Nb₆As₅S₄(0001) surface (P-62m) | r2SCAN | surface energy γ: 0.34 J/m^2
orthorhombic Bi₂WO₆ (Pca2₁) | r2SCAN with spin-orbit coupling | proportion of Rashba-type spin texture at the CB edge calculated with r²SCAN: 40 % | single-axis share of the spin texture at the conduction band minimum in r²SCAN: 99 % | overall uniaxial spin fraction at the conduction band minimum in r²SCAN: 99 % | valley splitting energy at the top of the valence band with the r2SCAN meta-GGA: 0.000 meV
Y2MnSi4 (Amm2) | r2SCAN | density: 4.40 g/cm^3 | energy relative to competing phases: 95 meV per atom | cohesive energy: 4.86 eV atom⁻¹ | DOS at the Fermi level: 0.39 per eV per atom
CoRh₂Zn (P4/mmm) | r2SCAN | maximum local magnetic moment: 2.45 μB | μ_0M: 0.85 T | magnitude of the spin polarization at the Fermi level: 75 % | energetic preference for ferromagnetism over the lowest-lying alternative ordering: 64 meV per magnetic atom